DFT results

With HSE06, we obtain for orthorhombic ReCoB (Pnma, #62) (remark: not checked against measurements; the lattice has imaginary phonons at 295 K in one or more functionals; this method has a lower state, which isn't used) a resistivity–mean free path product for transport along a, constant-λ approximation of 26.8 ×10⁻¹⁶ Ω m², a b-axis ρ₀λ figure of merit in the constant-mean-free-path approximation of 9.90 ×10⁻¹⁶ Ω m², a ρ₀λ product along c (constant mean free path approximation) of 16.5 ×10⁻¹⁶ Ω m² and an orientation-averaged ρ₀λ figure of merit in the constant-mean-free-path approximation of 15.1 ×10⁻¹⁶ Ω m².